Crystal & Space group & System & Method & Nuclear quadrupole coupling constant of ¹⁷O [MHz] & Spin density integrated over the atom's Voronoi cell [electrons] \\
\hline
ZrHfO$_4$ & Pc & Pt$_{\mathrm{Hf}}$ center, polar orthorhombic phase, Hf and Zr in alternate (001) planes, charge +1, spin 1/2, about C1 symmetry, nucleus: O with 2 Hf at 2.01 to 2.18 Å and 1 Zr at 2.16 Å, 2.76 Å from the atom with the most spin & r2SCAN on HSE06 geometries & 1.42 & 0.017 \\